crystal & space group & case & method & result \\
\hline
Rb6InP3S14 & C2/c, monoclinic & As_S center, Wyckoff position 8f (0.13, 0.39, 0.24) & r²SCAN+rVV10 with HSE06 band edges & PL band width W(300 K) for hole capture by the -1 state 0.40 eV \\
Ni3Pt0.75Al0.25 & Pm-3m, cubic & random solid solution & r²SCAN & formation energy from the elements -0.15 eV/atom \\
melilite-type Sr2ZnGe2OS6 & - & neutral V_Sr center, Sr-rich growth conditions & r²SCAN & change in total magnetization 0.0 Bohr magnetons \\
La2Y3Pd2 & C2/m & (100) surface, ending in half a plane of Y over Y and LaPd & r²SCAN & surface energy per unit area 0.96 J/m² \\